| crystal | space group | theory | remark | ΔH_mix relative to YSc3N4 (Pmmm) and YAl3N4 (Pmmm) [meV per atom] |
|---|---|---|---|---|
| YSc2AlN4 | Pmm2 | DFT-LDA | doubtful: it includes the strain energy of another functional's geometry | 65.08 |
| YScAl2N4 | Pmmm | r2SCAN meta-GGA | doubtful: the cell and its end members may not have kept one structure | 164.2 |